Simulation summary

formula	system	method	remark	energy of the transition state less that on the clean surface, both relative to the gas [eV]
dissociation of adsorbed HCOOH into adsorbed HCO and OH on Ru(0001) with 1.3 cyclopentadienyl (Cp) per nm² already adsorbed	1.59 nm² of surface per periodic cell	optB88-vdW//rev-vdW-DF2	the same calculation in rev-vdW-DF2 missed its lab check on clean surfaces' barriers; the clean surface's cell may differ in width	-0.06
the reaction Mo(CH2CHCHCH2)3* → Mo(CH2CHCHCH2)2(CH2CHCCH2)* + H* on Mo(110) precovered with 9.1 CO per nm²	1.75 nm² cell	rev-vdW-DF2	this method missed its lab check on clean surfaces' barriers; it binds differently on the clean surface	5.80
reaction Rh(acac)(cod)* → Rh(CH3C(O)CHC(CH2)O)(cod)* + H* on Rh(111) precovered with 23.5 B per nm²	1.57 nm² cell, acac: acetylacetonate, cod: 1,5-cyclooctadiene	optB88-vdW//rev-vdW-DF2	the same calculation in rev-vdW-DF2 missed its lab check on clean surfaces' barriers; the layer has a lower arrangement that the search missed; the surface itself rearranges; the search may have missed a lower arrangement of the layer; it binds differently on the clean surface	0.78